Computed values

| compound | space group | functional | net moment [μB per atom] |
|---|---|---|---|
| In2ZnGeN4 | I-42m, No. 121 | r²SCAN | 0.0 |
| GaZn2O2N | Cmc21, No. 36 | r2SCAN+rVV10 | 0.0 |
| Bi4Mg5Ca | P-3m1, No. 164 | r²SCAN | 0.0 |
| Fe4Co5 | I4/mmm | r²SCAN | 2.3 |
| Ni2HfSb | P63/mmc | r²SCAN | 0.0 |
| chalcopyrite cadmium silicon arsenide | I-42d, No. 122 | r2SCAN+rVV10 | 0.0 |
| ZnLa2O4 | Cmce, No. 64 | r²SCAN | 0.0 |
| orthorhombic barium orthosilicate | - | r²SCAN | 0.0 |
| CdGa2O4 (cadmium gallate) | Pnma, No. 62 | r²SCAN | 0.0 |
| Be2ZnS3 | Fdd2, No. 43 | r²SCAN | 0.0 |
| Hf2Y2O5Se2 | I4/mmm, No. 139 | r2SCAN+rVV10 | 0.0 |
| La3Ga8 | Immm | r²SCAN | 0.0 |
| VZn2 | I4/mmm | r²SCAN | 0.0 |
| Zr5Sn3C | P63/mcm | r²SCAN | 0.0 |